- Y2Ni4AuAs3 (P-4m2, no. 115), neutral Ni vacancy (site 2 of 3), calculated in a cell of 30 atoms: BEEF-vdW density of states within about 0.4 eV of the Fermi level 0.598 states/eV per atom
- Hf4ZrSe10 (C2/m, no. 12), ultrathin sheet, 2L: DFT-LDA computed band gap 0.39 eV
- YScInN3 (010) surface (Pmmn, no. 59), 7.1 Å thick layer: DFT-LDA ionization energy 4.22 eV
- Na2ThF6 (P-31m, no. 162): HSE12+SOC computed smallest direct gap 9.285 eV
- Mg3YZn3 (P63/m, no. 176): optB86b-vdW (remark: doubtful: it includes the strain energy of another functional's geometry) formation energy -0.18 eV per atom
- Mg2Zn2Al (P4/mbm, no. 127): DFT-LDA density of states within about 0.2 eV of the Fermi level 0.388 states/eV per atom
- K2Li2RhO4 (C2/m, no. 12), Na on the Li site, 12.5% Na-doped: optB88-vdW net spin moment of the cell 4 μB, largest spin moment on one atom 0.654 μB
- HfTa2Rh3Zn6 (Cmm2, no. 35): r2SCAN meta-GGA computed band gap 0.00 eV